Within DFT-r2SCAN, tetragonal LiHgS in I4/mmm is found to have a net magnetic moment of 0.0 μB per atom.
orthorhombic Pt2CuGa in Cmmm was studied in DFT-r2SCAN, where its net magnetic moment equals 0.0 μB per atom.
Within HSE06+D3, cubic NH4GaHBr3 in P213 is found to have a net magnetic moment of 0.0 μB per atom.
cubic Cs2SbF7 in Fm-3m was studied in DFT-r2SCAN, where its net magnetic moment equals 0.0 μB per atom.
Within DFT-r2SCAN, NaCa4(BO3)3 in Ama2 is found to have a net magnetic moment of 0.0 μB per atom.
orthorhombic LiPbInSe3 in Cmcm was studied in r²SCAN+rVV10, where its net magnetic moment equals 0.0 μB per atom.
monoclinic LiAlCl4 in P2/c was studied in r²SCAN+rVV10, where its net magnetic moment equals 0.0 μB per atom.
Within DFT-r2SCAN, CaHAsO4 in P1 is found to have a net magnetic moment of 0.0 μB per atom.
Within r²SCAN+rVV10, calcite-type ScBO3 in R-3c is found to have a net magnetic moment of 0.0 μB per atom.
Within r²SCAN+rVV10, orthorhombic W3NiB3 in Cmcm is found to have a net magnetic moment of 0.0 μB per atom.
Within DFT-r2SCAN, monoclinic Hf2S3 in C2/m is found to have a net magnetic moment of 0.0 μB per atom.
tetragonal ThAsTe in P4/nmm was studied in r²SCAN+rVV10, where its net magnetic moment equals 0.0 μB per atom.
Within DFT-r2SCAN, aurostibite (AuSb2) is found to have a net magnetic moment of 0.0 μB per atom.
Within DFT-PBEsol, AuGa2Al3 in Cmcm is found to have a net magnetic moment of 0.0 μB per atom.
orthorhombic CsBr3 in Pnma was studied in r²SCAN+rVV10, where its net magnetic moment equals 0.0 μB per atom.
CrB-type ScGa was studied in DFT-PBEsol, where its net magnetic moment equals 0.0 μB per atom.
Within r²SCAN+D4, CuHgSeBr in Pmma is found to have a net magnetic moment of 0.0 μB per atom.
Within r²SCAN+rVV10, PtGa4Ge3Te6 in P-3m1 is found to have a net magnetic moment of 0.0 μB per atom.
Within vdW-DF3-opt2, tetragonal Ca2IBrF2 in P4mm is found to have a net magnetic moment of 0.0 μB per atom.
Within DFT-r2SCAN, Mo4Ni3Al5B4 in Pmm2 is found to have a net magnetic moment of 0.0 μB per atom.
orthorhombic Hg2GeO4 in Fddd was studied in DFT-HSE06, where its net magnetic moment equals 0.0 μB per atom.
Within DFT-PBEsol, ilmenite-type LiNbO3 in R-3 is found to have a net magnetic moment of 0.0 μB per atom.
tetragonal MoRuZn in I4mm was studied in DFT-r2SCAN, where its net magnetic moment equals 0.0 μB per atom.
Within DFT-r2SCAN, tetragonal Re4RuAl2 in I4/mmm is found to have a net magnetic moment of 0.0 μB per atom.
Within DFT-r2SCAN, rhombohedral LaNi3H6 in R-3m is found to have a net magnetic moment of 0.0 μB per atom.
Within r²SCAN+rVV10, Sr2Au3Zn in Pmm2 is found to have a net magnetic moment of 0.0 μB per atom.
cubic Ac4Ir3 in I-43d was studied in DFT-r2SCAN, where its net magnetic moment equals 0.0 μB per atom.
tetragonal GaAlCl4 in P4/n was studied in r²SCAN+D4, where its net magnetic moment equals 0.0 μB per atom.
NaAsS2 in P21/c was studied in r²SCAN+rVV10, where its net magnetic moment equals 0.0 μB per atom.
Within DFT-r2SCAN, rhombohedral Ca4PH3I2 in R-3m is found to have a net magnetic moment of 0.0 μB per atom.
orthorhombic ZrNiSb in Pnma was studied in DFT-r2SCAN, where its net magnetic moment equals 0.0 μB per atom.
Tl3BO3 in P63/m was studied in DFT-r2SCAN, where its net magnetic moment equals 0.0 μB per atom.